First-principles data

tantalum phosphide (I41md), substrate-free layer, 1.14 nm thick, parallel to the (001) plane, 8 atomic layers, unlike faces with the top one Ta-terminated, with 9 H atoms/nm² adsorbed in an ordered layer on the top face
functional: RPBE on rescaled r²SCAN geometries
electronic density of states D(EF) per atom of the conducting material: 0.445 states/(eV atom)

Ir36Ta24N40 with an amorphous structure, melt-quenched
functional: r²SCAN on PBEsol geometries
remark: some light atoms bonded to each other; its elements have begun to separate, so it may depend on the cell's size; not fully relaxed; a learned potential made the glass
density of states at the Fermi level: 0.41 states/(eV atom)

cobalt disilicide (Fm-3m), Si lattice sites left vacant at random, 12.1 per 100 lattice sites, or 18% of the Si sites, begun with parallel moments
functional: LDA on PBEsol geometries
remark: the lattice partly rebuilt itself on relaxing; a cell changed shape, which a film might not allow; not fully relaxed
density of states at the Fermi level: 0.38 states/(eV atom)

W (Im-3m), randomly placed Ti atoms on W sites, 6.0 per 100 lattice sites
functional: r²SCAN on PBEsol geometries
density of states at the Fermi level: 0.36 states/(eV atom)

rhenium (P63/mmc), substrate-free layer, 0.22 nm thick, parallel to the (0001) plane, 1 atomic layer
functional: RPBE on rescaled r²SCAN geometries
remark: the relaxation wasn't fully converged
density of states at the Fermi level: 1.36 states/(eV atom)

copper (Fm-3m), substrate-free layer, 1.14 nm thick, parallel to the (110) plane, 9 atomic layers, with 5.5 O atoms/nm² adsorbed in an ordered layer on the top face
functional: PBEsol on rescaled r²SCAN geometries
electronic density of states D(EF) per atom of the conducting material: 0.306 states/(eV atom)

Ir30Ta45N25 with an amorphous structure, melt-quenched
functional: r²SCAN on PBEsol geometries
remark: a learned potential made the glass
density of states at the Fermi level: 0.45 states/(eV atom)

Ru36Ta54C10 with an amorphous structure, melt-quenched
functional: r²SCAN on PBEsol geometries
remark: a learned potential made the glass
density of states at the Fermi level: 0.66 states/(eV atom)

Al1 Mo3 (Pm-3n), freestanding [111]-oriented nanowire, 0.74 nm in diameter,, 24 atoms per repeat, as Al6Mo18
functional: RPBE on rescaled r²SCAN geometries
remark: functionals differ widely on its moments
density of states at the Fermi level: 0.799 states/(eV atom)

titanium (P63/mmc), substrate-free layer, 1.86 nm thick, parallel to the (0001) plane, 8 atomic layers
functional: RPBE on rescaled r²SCAN geometries
remark: functionals differ widely on its moments
density of states at the Fermi level: 1.11 states/(eV atom)

Al3 Cu2 (P-3m1), freestanding [2-1-10]-oriented nanowire, 0.74 nm in diameter,, 12 atoms per repeat, as Al7Cu5
functional: RPBE on rescaled r²SCAN geometries
remark: partly reconstructed from the ideal cut
density of states at the Fermi level: 0.331 states/(eV atom)

zirconium trialuminide (I4/mmm), substrate-free layer, 1.22 nm thick, parallel to the (101) plane, D023 structure, 25 atomic layers, both faces Al-terminated and cut 0.49 Å above the next Al layer
functional: PBEsol on rescaled r²SCAN geometries
density of states at the Fermi level: 0.677 states/(eV atom)

titanium disilicide (Cmcm), substrate-free layer, 1.58 nm thick, parallel to the (010) plane, 11 atomic layers, both faces Si-terminated and cut 1.99 Å above the next Ti layer
functional: RPBE on rescaled r²SCAN geometries
density of states at the Fermi level: 0.405 states/(eV atom)

MoSi2 (I4/mmm), free-standing 2.94 nm thick (110) film, 13 atomic layers, with 5.6 H atoms/nm² adsorbed in an ordered layer on the top face
functional: PBEsol on rescaled r²SCAN geometries
electronic density of states D(EF) per atom of the conducting material: 0.190 states/(eV atom)

Co2Si (Pnma), randomly placed interstitial O atoms, 3.1 per 100 lattice sites, begun with parallel moments
functional: PBEsol
remark: any ferromagnetism of this host is weak, and may not be real
density of states at the Fermi level: 0.77 states/(eV atom)

Al (Fm-3m), randomly placed Zn atoms on Al sites, 12.0 per 100 lattice sites
functional: r²SCAN on PBEsol geometries
density of states at the Fermi level: 0.33 states/(eV atom)

Al1 Os1 (Pm-3m), freestanding [111]-oriented nanowire, 0.57 nm in diameter,, 10 atoms per repeat, as Al5Os5
functional: RPBE on rescaled r²SCAN geometries
remark: partly reconstructed from the ideal cut; functionals differ widely on its moments
density of states at the Fermi level: 0.648 states/(eV atom)

Ta2N (P-3m1), free-standing 1.02 nm diameter [0001] nanowire, 30 atoms per repeat, as Ta20N10
functional: r2SCAN
remark: magnetic here, unlike the bulk, perhaps spuriously; functionals differ widely on its moments
density of states at the Fermi level: 0.495 states/(eV atom)

Ta60Si15C25 with an amorphous structure, melt-quenched
functional: r²SCAN on PBEsol geometries
remark: some light atoms bonded to each other; a learned potential made the glass
density of states at the Fermi level: 0.41 states/(eV atom)

tantalum arsenide (I41md), freestanding [110]-oriented nanowire, 1.62 nm in diameter,, 58 atoms per repeat, as Ta29As29
functional: r2SCAN
remark: partly reconstructed from the ideal cut; a lower structure may have been missed
density of states at the Fermi level: 0.423 states/(eV atom)

Ti60Si15C25 with an amorphous structure, melt-quenched
functional: r²SCAN on PBEsol geometries
remark: some light atoms bonded to each other; a learned potential made the glass
density of states at the Fermi level: 0.64 states/(eV atom)

amorphous Mo72Si18O10, melt-quenched
functional: r²SCAN on PBEsol geometries
remark: a learned potential made the glass
density of states at the Fermi level: 0.61 states/(eV atom)

Ti36Si24N40 with an amorphous structure, melt-quenched
functional: r²SCAN on PBEsol geometries
remark: not fully relaxed; a learned potential made the glass
density of states at the Fermi level: 0.41 states/(eV atom)

Ru45W30N25 with an amorphous structure, melt-quenched
functional: LDA on PBEsol geometries
remark: a learned potential made the glass
density of states at the Fermi level: 0.65 states/(eV atom)

titanium nitride (Fm-3m), random substitution of titanium by ruthenium, 2.9 per 100 lattice sites, or 6% of the Ti sites
functional: LDA on PBEsol geometries
density of states at the Fermi level: 0.42 states/(eV atom)

iridium (Fm-3m), random substitution of iridium by palladium, 2.9 per 100 lattice sites
functional: PBEsol
density of states at the Fermi level: 0.89 states/(eV atom)

Mo45Si30C25 with an amorphous structure, melt-quenched
functional: r²SCAN on PBEsol geometries
remark: some light atoms bonded to each other; a learned potential made the glass
density of states at the Fermi level: 0.44 states/(eV atom)

TaC (Fm-3m), free-standing 1.11 nm thick (110) film, 7 atomic layers
functional: PBEsol on rescaled r²SCAN geometries
density of states at the Fermi level: 0.376 states/(eV atom)

cobalt monosilicide (P213), O atoms randomly occupying interstitial sites, 6.2 per 100 lattice sites, begun with parallel moments
functional: PBEsol
density of states at the Fermi level: 0.34 states/(eV atom)

platinum dialuminide (Fm-3m), substrate-free layer, 1.67 nm thick, parallel to the (100) plane, 11 atomic layers, both faces Al-terminated
functional: PBEsol + non-self-consistent spin-orbit coupling on rescaled r²SCAN geometries
density of states at the Fermi level: 0.356 states/(eV atom)

trimolybdenum silicide (Pm-3n), O atoms randomly occupying interstitial sites, 12.0 per 100 lattice sites
functional: PBEsol
remark: the interstitials may not be on their most stable site
density of states at the Fermi level: 0.53 states/(eV atom)

Ti54Si36C10 with an amorphous structure, melt-quenched
functional: r²SCAN on PBEsol geometries
remark: some light atoms bonded to each other; a learned potential made the glass
density of states at the Fermi level: 0.61 states/(eV atom)